{"compound": "atomic O on the Al-terminated θ-CuAl2(001) surface", "system": "the most weakly bound atom of an adsorbed layer of 9.6 O atoms/nm² (7 per cell), with the others left on the surface, most stable site", "method": "rev-vdW-DF2", "remark": "the layer reconstructs the surface, and other reconstructions may be lower", "height of O above the clean surface's top atoms [Å]": 1.30, "distance from O to the nearest Al [Å]": 1.80, "distance from O to the nearest other O of the layer [Å]": 2.41, "Bader charge of O [e]": -1.66}
{"compound": "Al/Sc-terminated Al3Sc(111) with one Sc atom 4.9 Å below the surface replaced by O", "system": "relaxed O position: off-site", "method": "rev-vdW-DF2", "height of O above the clean surface's top atoms [Å]": -6.77, "displacement of O from the lattice site [Å]": 1.85, "distance from O to the nearest Al [Å]": 1.81, "Bader charge of O [e]": -1.77, "largest displacement of a host atom [Å]": 0.12}
{"compound": "atomic oxygen incorporated interstitially just below the (111)-oriented Cu surface", "system": "weakest-bound of 8 O_ads per cell (15.8 nm⁻²) taken to its lowest-energy site with depth between 2.15 and 4.3 Å, the rest remaining O_ads", "method": "rev-vdW-DF2", "remark": "metastable, as a structure with a displaced host atom lies over 1 eV lower", "height of O above the clean surface's top atoms [Å]": -3.00, "distance from O to the nearest Cu [Å]": 1.95, "distance from O to the nearest other O of the layer [Å]": 4.62, "Bader charge of O [e]": -1.09}